Calculated properties

- Sr4CdSnP2As2 [Pm]: DFT-r2SCAN lowest zone-centre optic mode frequency (negative when imaginary) 38.17 1/cm
- LaTi₂PdAu [I4mm]: MACE-MPA-0 (machine-learned potential) lowest zone-centre optic mode frequency (negative when imaginary) 68.20 1/cm
- Lu2O3 [Pnma], on the lattice of Y2O3: B3LYP+SOC calculated smallest valence-to-conduction band gap at the same k-point 5.012 eV; vs lab value: unstrained Lu2O3 (cubic, Ia-3): band gap 5.8 eV
- InBNP [R3m], P = 5 GPa: PET-OMAD-S (machine-learned potential) lowest zone-centre optic mode frequency (negative when imaginary) 133.6 1/cm
- NbNi₆Ga [P6̄m2]: DFT-HSE06 calculated band gap Eg 0.00 eV
- ZrTiHf₂O₈ [Immm]: DFT-r2SCAN mean atomic volume 12.1 Å³/atom
- SrAg₂GaIn [Imm2]: PET-OMAD-S (machine-learned potential) (remark: doubtful: it relaxed to a cell whose proportions differ from the given one's by over 8%) bulk elastic modulus 55 GPa
- Ta₂NbAsP₂ [Amm2], ε_[001] = -2%, uniaxial: DFT-HSE06 calculated band gap Eg 0.00 eV
- ScTiSnN [P6̄m2]: DFT-r2SCAN enthalpy of formation -1.28 eV per atom
- YNi₄Cu [F4̄3m]: DFT-PBEsol (remark: without LO-TO splitting) maximum zone-center phonon frequency (no LO-TO splitting) 352 1/cm
- MgTeSe₄ [P2/c]: DFT-r2SCAN mean atomic volume 27.3 Å³/atom
- Pt₆SnPb₅ [R32]: r2SCAN+SOC mean atomic volume 21.8 Å³/atom
- InGa₄Sb₅ [R3m]: HSE12s calculated smallest valence-to-conduction band gap at the same k-point 0.490 eV
- BaCaCu₄In₂ [Pmm2]: SevenNet-l3i5 (machine-learned potential) mean atomic volume 21.9 Å³/atom
- InAl₂P₂Sb [P3m1]: DFT-HSE06 (remark: doubtful: it includes the strain energy of another functional's geometry) enthalpy of formation -0.37 eV per atom
- SrCa₂O₃ [P3̄m1], P = 3 GPa: DFT-r2SCAN calculated band gap Eg 3.93 eV
- TiSn₃C₄ [P3m1]: DFT (LDA) mh* (harmonic average over directions) 0.461 m₀
- SrGe₄O₉ [C2]: DFT-PBEsol (remark: doubtful) mh* (harmonic average over directions) 3.543 m₀
- Ba2Ca2SiGeSe8 [Pm], on the lattice of Ba2Ca2SiGeS8: GW (G0W0@r2SCAN) calculated smallest valence-to-conduction band gap at the same k-point 3.147 eV
- GaAl₃Sb₃As [Pm]: DFT-r2SCAN ρ 4.427 g/cm3, ⟨dNN⟩ 2.575 Å, a-axis lattice constant 7.410 Å, cell length b 4.277 Å, lattice constant c 7.415 Å, angle between the a and c axes of the conventional cell 109.4 deg
- LuAlB₂O₆ [R3̄]: DD-RSH-CAM calculated band gap Eg 10.04 eV
- ZrTiPdIn [P4mm]: DFT-HSE06 N(E) within ~0.2 eV of EF 0.728 states/eV per atom
- AcSBr [P4/nmm], ε_[001] = -2.4%, uniaxial: r2SCANh calculated smallest valence-to-conduction band gap at the same k-point 4.432 eV, energy difference ΔE with respect to the unstrained lattice 4.809 meV per atom, stress along the uniaxial loading direction (positive for tension) -1.955 GPa
- CdHg₃Se₄ [Pm3̄m]: vdW-DF-cx N(E) within ~0.4 eV of EF 0.372 states/eV per atom, max. Γ phonon freq. (computed cell) 171.2 1/cm
- Cs₂KIrH₆ [Fm3̄m]: DFT-PBEsol bulk elastic modulus 25 GPa
- Zr₂TaRu₆Zn₃ [Cmmm]: AM05 N(E) within ~0.4 eV of EF 0.870 states/eV per atom
- ZrNiSi [C2/m]: DFT-r2SCAN N(E) within ~0.2 eV of EF 0.665 states/eV per atom, Drude plasma energy ħω_p averaged over directions 3.520 eV, ρ × λ (directional average) 13.52 10⁻¹⁶ Ω m²
- Ag₂LiInBr₂Cl₄ [P1]: DFT-r2SCAN (remark: without LO-TO splitting) maximum zone-center phonon frequency (no LO-TO splitting) 256 1/cm
- Fe₂CoPtNi₂ [P4mm], (110) in-plane biaxial strain of -2.4%: PET-OMat-S (machine-learned potential) (remark: without LO-TO splitting) maximum zone-center phonon frequency (no LO-TO splitting) 281 1/cm
- Sr₄ZnCdP₂As₂ [Pm]: DFT-HSE06 calculated smallest valence-to-conduction band gap at the same k-point 0.988 eV
- SrCdBiF [P4/nmm], ε_[110] = +2%, uniaxial: DFT-HSE06 lowest zone-centre optic mode frequency (negative when imaginary) 45.82 1/cm
- MgMnTeO6 [P312]: DFT-r2SCAN (remark: not the ground state) lowest zone-centre optic mode frequency (negative when imaginary) 182.5 1/cm